Simulation summary

formula & system & functional & remark & result \\
\hline
amorphous Al2O3 with 7.2 OH per nm² & reaction O-H* + MoCl5 → O-MoCl4* + HCl at a full inhibitor layer of octylphosphonic acid (bound by OctPO3H2 → OctPO3H2*; 4.5 per nm²), less one molecule per cell,, 1.11 nm² cell, gas at 10 Pa & transition-state theory on HSE06-D3(BJ)//r²SCAN+rVV10 & not checked against measurements; from a constrained structure, not a true saddle; one patch of a glass that a learned potential made; the reference layer relaxed to a lower form; the slab has a lower form; the true top may be higher; with estimated vibrations & log10 of the rate constant of the reaction from the adsorbed state in s⁻¹ (400 °C) 0.1 \\
TiN(111):NH (one NH in each N site of the next layer to grow) & tricarbonyl(2,3-dimethylbutadiene)ruthenium adsorbed, 0.93 nm² cell, gas at 10 Pa & transition-state theory on r²SCAN+rVV10 & not checked against measurements & log10 of the equilibrium fractional coverage by the intact molecule, ignoring reactions (250 °C) -8.5 \\
bare tungsten(110) & reaction Mo(cht)(CO)3 → C10H7MoO3* + H* (by C-H scission; Mo(cht)(CO)3 = tricarbonyl(cycloheptatriene)molybdenum) at a full inhibitor layer of aniline (bound by aniline → C6H6N* + ½ H2; 2.7 per nm²), less one molecule per cell,, 1.48 nm² cell & rev-vdW-DF2//r²SCAN+rVV10 & not checked against measurements & transition-state energy (relative to the separated reactants) -0.63 eV; activation barrier (from the adsorbed state) 0.46 eV; shift of the transition-state energy by the inhibitor (inhibited less uninhibited surface, each at its best site) 4.62 eV; reaction energy (from the separated reactants to the adsorbed products) -1.63 eV \\
amorphous HfO₂ surface with an OH density of 6.7 nm⁻² & reaction O-H* + GaMe3 → O-GaMe2* + CH4 (GaMe3 = trimethylgallium) at a full inhibitor layer of aniline (bound by aniline + OH* → C6H6N* + H2O; 4.2 per nm²), less one molecule per cell,, 1.19 nm² cell & ωB97M-V//r²SCAN+rVV10 & not checked against measurements; one patch of a glass that a learned potential made & transition-state energy (relative to the separated reactants) -0.18 eV; activation barrier (from the adsorbed state) 0.59 eV; shift of the transition-state energy by the inhibitor (inhibited less uninhibited surface, each at its best site) 0.19 eV; reaction energy (from the separated reactants to the adsorbed products) -2.12 eV; reaction energy (from the separated reactants to the separated products) -1.93 eV \\